DFT results

[optB86b-vdW] SiS2 in P6322: hole mass (harmonic mean over directions) = 0.848 m_e